Simulation summary

According to TASK on r2SCAN geometries, Fd-3m diamond containing 1.4×10²¹ cm⁻³ of substitutional As (0.781% of all C sites) (without spin-orbit coupling, periodic arrangement of neutral dopant atoms, undoped bulk r2SCAN cell dimensions) (remark: not checked against measurements) has a Fermi level above the conduction band edge (undoped host with as many electrons in rigid bands) of 0.281 eV and a density of states at the Fermi level (undoped host with as many electrons in rigid bands) of 7.6e+21 per eV per cm³.
According to HSE06 on r2SCAN geometries, In2O3 (Ia-3) with Sb on 3.12% of the In sites (9.5×10²⁰ cm⁻³) (periodic array of neutral dopants, site beside 6 O, at the undoped r2SCAN lattice, site symmetry -3, no spin-orbit coupling) (remark: not checked against measurements; another form is close in energy, and other methods may prefer it) has a Fermi level above the conduction band edge (undoped host with as many electrons in jellium) of 1.783 eV.
According to HSE06 on r2SCAN geometries, InAlP₂(P-4m2):S_P 3.12%, 6.8×10²⁰ cm⁻³ (ordered alloy, periodic dopants in charge state q = 0, undoped lattice parameters from r2SCAN, w/o SOC) (remark: not checked against measurements; the sampled k-points may miss some valleys) has a Fermi level above the conduction band edge (undoped host with as many electrons in jellium) of 0.309 eV.
At the TASK on r2SCAN geometries level, Al-doped ZnSe (F-43m, 6.25% of Zn sites substituted, 1.4×10²¹ cm⁻³) (without spin-orbit coupling, periodic arrangement of neutral dopant atoms, undoped bulk r2SCAN cell dimensions) (remark: not checked against measurements) shows a Fermi level above the conduction band edge (undoped host with as many electrons in rigid bands) of 1.207 eV and a density of states at the Fermi level (undoped host with as many electrons in rigid bands) of 6.3e+21 per eV per cm³.
According to HSE06 on r2SCAN geometries, Se-doped In₂O₃ (Ia-3, 9.5×10²⁰ cm⁻³, 3.12% of In sites substituted) (neutral impurity under periodic boundary conditions, site surrounded by 6 O, site-symmetry group 1, cell held at the undoped r2SCAN lattice, without spin-orbit coupling) (remark: not checked against measurements; another form is close in energy, and other methods may prefer it) has a Fermi level above the conduction band edge (undoped host with as many electrons in rigid bands) of 1.201 eV and a density of states at the Fermi level (undoped host with as many electrons in rigid bands) of 1.5e+21 per eV per cm³.
According to LAK on r2SCAN geometries, tantalum-doped Ga₂O₃ in the α (R-3c) phase (Ta on 3.12% of Ga sites, 1.3×10²¹ Ta atoms per cm³) (periodic neutral doping, host r2SCAN lattice, site symmetry 1, without spin-orbit coupling) (remark: not checked against measurements; another form is close in energy, and other methods may prefer it) has a Fermi level above the conduction band edge (undoped host with as many electrons in jellium) of 1.261 eV.
At the HSE06 on r2SCAN geometries level, InGaZnO₄ (space group R3m) doped with 1.4×10²¹ cm⁻³ Ce on 11.1% of the Zn sites (Ga and Zn ordered into separate layers, periodic impurities in the neutral charge state, lattice vectors from r2SCAN before doping, SOC off) (remark: not checked against measurements; the Fermi level is uncertain) shows a Fermi level above the conduction band edge of 1.330 eV.
At the HSE06 on r2SCAN geometries level, wurtzite CdSe (P63mc) with In on 6.25% of the Cd sites (1.1×10²¹ cm⁻³) (periodic array of neutral dopants, at the undoped r2SCAN+rVV10 lattice, no spin-orbit coupling) (remark: not checked against measurements; the Fermi level is uncertain) shows a Fermi level above the conduction band edge of 1.438 eV.